Computed values

At the HSE12s level, SnAuAg$_{2}$ [Cmcm] shows a density of states within about 0.4 eV of the Fermi level of 0.226 states/eV per atom. At the r2SCAN meta-GGA level, the (001) surface of TaO2 [P21/c] (7.6 Å film) shows a mean distance to the nearest neighbour of 1.933 Å, a distance between the film's outermost nuclei of 7.044 Å and a shortest distance between two atoms of 1.892 Å.